First-principles data

Crystal & System & Functional & Remark & Result \\
\hline
O vacancy close to the Si(001)/HfSiO$_{4}$ interface & 7.1 Å into the amorphous HfSiO4 from interface 1, the upper (001) face of Si against HfSiO4, total charge +1, reaction: H in the O vacancy → the vacancy + H on a nearby anion & DFT-r2SCAN & one path at one site in one model; not checked against measurements & forward barrier 2.56 eV \\
near-interface Si dangling bond (back bonds: 2 Si, 1 O) in HfO$_{2}$ on Si(001) & 0.4 Å into the Si from interface 1, the upper (001) face of Si against HfO2, total charge 0, reaction: Si-H + NH3 → Si-NH2 + H2 & r2SCAN+rVV10 & one path at one site in one model; not checked against measurements & forward barrier 1.47 eV \\
a Ga dangling bond (backed by three N) near the interface of SiO2 on the polar faces of Al0.25Ga0.75N & 0.6 Å into the Al0.25Ga0.75N from interface 1, the metal face, (0001), of Al0.25Ga0.75N against SiO2, total charge 0, reaction: among the atoms of Ga-H + HCl, a step that breaks Ga-O, Ga-H and Cl-H and forms Al-Cl and H-H & r2SCAN+rVV10 & one path at one site in one model; a more direct path may be much lower; an end point may not be fully relaxed; may include a change elsewhere in the stack; the climb out of an intermediate well exceeds this barrier; more than one step, with one saddle converged; not checked against measurements & forward barrier 0.14 eV \\
Si dangling bond bonded to three C atoms near the interface between nitrided SiO$_{2}$ and the polar faces of 4H-SiC & 0.7 Å into the 4H-SiC from interface 1, the Si face, (0001), of 4H-SiC against nitrided SiO2, total charge 0, reaction: Si-H + NH3 → Si-NH2 + H2 & DFT-r2SCAN & one path at one site in one model; an end point may not be fully relaxed; not checked against measurements & forward barrier 0.55 eV; reverse barrier 0.20 eV; reaction energy (final less initial state) 0.35 eV \\